DFT results

With DFT (r2SCAN), we obtain for Ti5TaPd8 in Pmmm a mean atomic volume of 15.5 A^3/atom.

Calculations on magnesium indium telluride in Pmn2_1 with r2SCAN+rVV10 yield a mean atomic volume of 35.1 A^3/atom.